Computed values

When Cd2MgS3 in P-3m1 (under biaxial strain of -1% in the (0001) plane) is calculated with r²SCAN+D4, the calculated energy gap is 1.38 eV.

We ran DFT (LDA) on B2Cu2SSe3 in C2 and found that its hole effective mass (harmonic mean over directions) is 0.334 m_e.

When CuGeAsTe in R3m is calculated with DFT (r2SCAN) (remark: metallic, and in good metals electrons carry most of the heat; the lattice part leaves out scattering by electrons, so may be too high), the κel at room temperature from the Wiedemann–Franz relation is 15.00 W/(m·K), the lowest optical phonon frequency at Γ (imaginary shown as negative) is 49.31 1/cm, the average lattice thermal conductivity at room temperature is 12.20 W/(m·K), the phonon thermal conductivity κph in the plane normal to c at room temperature is 12.45 W/(m·K), the c-axis phonon thermal conductivity κph at room temperature is 11.70 W/(m·K) and the isotopically pure lattice thermal conductivity κ_pure at room temperature, averaged over x, y and z is 12.60 W/(m·K).

We ran DFT-PBEsol on Al2Cu3Ru in Cmmm (cell parameters taken from NiCu3Al2) (remark: without LO-TO splitting) and found that its ω_max(Γ) is 374 1/cm.

We ran DD-r²SCANH+SOC on Br5Cs4Tl in I4 (under biaxial strain of -0.5% in the (001) plane) and found that its calculated energy gap is 6.05 eV.

When As2Ni2Sr in I4/mmm (under biaxial strain of +3% in the (100) plane) is calculated with DFT-PBEsol, the volume is 17.9 Å³ per atom.

We ran DFT (r2SCAN) on LaPtPdAu in Pmmm and found that its N(E) within ~0.2 eV of EF is 0.263 states/eV per atom, its average vF is 5.292 10⁵ m/s, its direction-averaged ωp is 3.876 eV and its (ρλ)_avg over directions is 26.06 10⁻¹⁶ Ω m².

When S3Se3Sn4 in P2/m is calculated with hybrid DFT (HSE06) (remark: doubtful: it includes the strain energy of another functional's geometry), the energy relative to the composition-weighted average of Sn2Se3 and Sn2S3 in their R-3m forms is 7.573 meV/atom.